Calculated properties

Compound	Space group	Theory	V/N [Å³ per atom]
O	Cmme	r²SCAN+D3(BJ)+SOC	11.8